formula, space group, functional, electron effective mass [electron masses]
copper mercury gallium sulfide CuHg₂GaS₄, "I4̄, #82", MVS, 0.13